Simulation summary

crystal	space group	system	method	remark	result
VSb3N5	Cm	-	r2SCAN	-	density of states within about 0.2 eV of the Fermi level 0.234 states/eV per atom
NaCu7O4	C2/m	-	r2SCAN	-	mean distance from the Na site to its 2 nearest neighbours 2.180 Å
GaAl2B2As5	R3m	-	r2SCAN+D3(BJ)	-	hole mass (harmonic mean over directions) 0.233 m_e
Sc4N2Te3	Pnma	-1.5% uniaxial strain along [100]	r2SCAN	-	energy relative to the unstrained cell 1.426 meV/atom; uniaxial stress, positive in tension -1.343 GPa
KNaTa2O6	Amm2	+3% biaxial strain in the (100) plane	PBEsol	-	lowest optical phonon at the zone centre (negative if imaginary) 69.81 cm⁻¹; mean electronic relative permittivity 4.833; long-wavelength refractive index (mean over directions) 2.199
Ta3NbW2C3	P3m1	P3m1 order with 12% unlike pairs	mBEEF	doubtful: it includes the strain energy of another functional's geometry	energy relative to the P3m1 order with 0% unlike pairs -7.977 meV/atom
Fe2Co3PtNi2	Cmmm	-	HSE06	-	magnetic moment 1.72 μB per atom
KAlTe2	P4_2/m	-	HSE06	-	calculated smallest direct gap 3.125 eV; energy relative to the C2/c structure 28.11 meV/atom
K4WO5	I4	-1% biaxial strain in the (110) plane	PET-OMat-S (machine-learned potential)	-	volume 18.6 Å³ per atom
In3Ga2P2As3	Imm2	-1.2% biaxial strain in the (010) plane	HSE06	-	longest distance from P to its first shell of neighbours 2.549 Å; strain normal to the (010) plane 0.938 %
ordered Hf0.5Ti2.5Sn2	P4/m	-	r2SCAN	-	density of states within about 0.2 eV of the Fermi level 0.840 states/eV per atom
InNbS3	P21/m	-	r2SCAN+D3(BJ)	-	mean distance from the In site to its 2 nearest neighbours 2.976 Å
PtPdNiSi3	Pm	-	SevenNet-0 (machine-learned potential)	-	formation energy -0.47 eV per atom
Mg2HgBeTe4	P3m1	-	SCAN	-	formation energy -0.58 eV per atom
Ga4Te2SeS	Pm	-	HSE06+D3	-	volume 27.3 Å³ per atom
Ga6As3P2Sb	Cm	+2% uniaxial strain along [001]	r2SCAN	-	onset of strong absorption (10 per μm) 1.605 eV; reflectance at 589 nm 41.82 %; refractive index at 589 nm 4.182; extinction coefficient at 589 nm 1.378; refractive index at 193 nm 1.184; extinction coefficient at 193 nm 2.553
TiNi4	R-3m	-	r2SCAN	doubtful	magnetic moment 0.37 μB per atom
Ge5SSe5Te4	P3m1	-	rev-vdW-DF2	-	density of states within about 0.4 eV of the Fermi level 0.513 states/eV per atom
D022 niobium trialuminide	-	+2% biaxial strain in the (110) plane	revTPSS	-	density of states within about 0.2 eV of the Fermi level 0.168 states/eV per atom; mean Fermi velocity 2.856 10⁵ m/s; energy relative to the unstrained cell 12.73 meV/atom; mean in-plane stress, positive in tension 6.318 GPa
LaNiBi2	P4/nmm	-	PBEsol	-	formation energy -0.59 eV per atom
ZrNbSi2Bi2	P4mm	+2.4% uniaxial strain along [001]	PBEsol	-	volume 20.2 Å³ per atom
Ca4Se3	R-3m	+1% biaxial strain in the (11-20) plane	r2SCAN	-	lattice constant c 41.23 Å; density 3.190 g/cm³; mean distance to the nearest neighbour 2.964 Å; shortest distance from Se to its first shell of neighbours 2.962 Å; longest distance from Se to its first shell of neighbours 2.989 Å; strain normal to the (11-20) plane -0.568 %
TaAgZn6	P4/mmm	-	PET-MAD-S 1.6 (machine-learned potential)	-	bulk modulus 105 GPa
Nb3Ga2	P4/mbm	on the lattice of Hf3Ga2	r2SCAN+SOC	-	density of states within about 0.2 eV of the Fermi level 0.456 states/eV per atom